Task: estimate the transition-state theory on optB88-vdW//r2SCAN+rVV10 (no better than guessing on published processes) result for the initial uptake of bis(ethylcyclopentadienyl)ruthenium after the inhibitor acetylacetone (enol) (100 Pa; a layer with a one-molecule gap in each cell wherever it stays) on bare Mo(110) versus methylated amorphous SiO$_2$ (a model of SiOCH), with 2.8 Si-CH$_3$ and 1.4 OH per nm² (under 10 Pa of precursor) (remark: r2SCAN+rVV10 missed its lab check on sticking probabilities; first steps on ideal surfaces, not a film's selectivity; one patch of a glass that a learned potential made; the limits are for a further step that takes 1 s or no time; the slab may have a lower form; this approach missed its lab check on selectivity; uptake on Mo(110) may be too high; uptake on SiOCH may be too high).
Answer: lower bound on the orders of magnitude by which uptake is faster on Mo(110) than on SiOCH at 150 °C 2.5 and upper limit of the log10 uptake-rate ratio Mo(110)/SiOCH at 150 °C 6.2